Calculated properties

polar orthorhombic zirconium(IV) oxide(1 0 0) slab, thickness t = 8.0 Å by hybrid DFT (HSE06) (remark: doubtful: the cells may differ in a second way, such as a distortion that only some of them made, so their differences needn't come from the stated change) => EA 2.97 eV [experimental value: ZrO2 (phase not stated): electron affinity = 2.5 eV]
PbSiGe<sub>2</sub> (Cm) by RPBE => calculated E<sub>g</sub> 0.00 eV
K<sub>2</sub>Sn<sub>2</sub>O<sub>3</sub> (potassium tin oxide) (I2<sub>1</sub>3), neutral O monovacancy, supercell size: 28 atoms, reference: pure elements by DFT (PBEsol) => defect formation energy 4.02 eV
marcasite iron ditelluride(0 0 1) slab, thickness t = 3.9 Å by DFT (r2SCAN) (remark: doubtful) => N(E) within ~0.2 eV of E<sub>F</sub> 0.790 states/eV per atom
Sn<sub>5</sub>S<sub>3</sub>Se<sub>7</sub> (Cm), ultrathin sheet, thickness of 2 layers by PBE+D3(BJ) (remark: doubtful) => EA 5.30 eV
stannic selenide(0 0 1) slab (Fd-3m), thickness t = 5.5 Å by HSE06@PBE => EA 4.73 eV [experimental value: SnSe2 (P-3m1): electron affinity = 5.18 eV (n-type)]
Ti<sub>3</sub>O<sub>2</sub> (titanium oxide) (R-3c), (10-11) surface, thickness t = 8.4 Å by PBE+D2 => N(E) within ~0.2 eV of E<sub>F</sub> 0.634 states/eV per atom
palladium diselenide(0 0 1) slab (Pa-3), thickness t = 12.5 Å by rev-vdW-DF2 (remark: doubtful: it includes the strain energy of another functional's geometry) => surface energy 0.49 J/m^2